rev-vdW-DF2 run on TaWSe3Te in P3m1, No. 156, Fe-for-W substitution, 1 of 4 replaced finished: electronic density of states near the Fermi level (within about 0.4 eV) = 0.490 states/eV per atom, spin polarization ratio near the Fermi energy = 17.31 %, net spin magnetization integrated over the cell = 1.317 μB, largest atomic spin magnetic moment = 1.513 μB
PBEsol run on CuCaO2 in P4/mmm, No. 123 finished: electronic density of states near the Fermi level (within about 0.4 eV) = 0.194 states/eV per atom